DFT results

PBE predicts that a two-dimensional (2D) nanosheet of Ga2Se2Te (at the lattice parameters of Sb2Se2Te) (remark: doubtful) has a N(E) within ~0.2 eV of E_F of 0.490 states/eV per atom.